IrF$_4$(010) surface [Fdd2], thickness t = 16.7 Å by DFT-HSE06 => IP 7.54 eV
Ga5PAs4 [Imm2], (100) surface, 4.0 Å film by DFT (LDA) => IP 5.52 eV
In2B2PAs3 [Cm], (010) surface, 5.6 Å film by DFT-r2SCAN => IP 5.15 eV
Ga$_3$N$_2$P(100) surface [Imm2], thickness t = 5.1 Å by DFT-r2SCAN => IP 5.55 eV
Ga$_3$In$_2$P$_4$As(010) surface [Cm], thickness t = 4.0 Å by DFT (LDA) => IP 5.58 eV
CuBiO2 [C2/m], (010) surface, 9.0 Å film by r2SCAN+D3(BJ) => IP 4.12 eV
PaCs$_2$F$_7$(001) surface [C2/c], thickness t = 7.0 Å by HISS => IP 10.04 eV
SbSeCl [P21/m], sheet, 3 layers by HSE06+D3(BJ) => IP 6.41 eV